DFT results

[DFT (r2SCAN)] La₃Fe₂Si₂P (I4/mmm): E_f = -0.78 eV/atom
[r2SCAN+D4] CuKrI (P4/nmm) (remark: without LO-TO splitting): highest Γ-point phonon frequency = 160 cm^-1
[r2SCAN+rVV10] LiYS₂ (P3̄m1): theoretical density = 3.24 g/cm3, energy relative to competing phases = 61 meV atom⁻¹, cohesive energy per atom = 5.10 eV/atom
[r2SCAN+rVV10] (111̄)-oriented CsSiHS surface (P2₁/m): γ_surf = 0.35 J m-2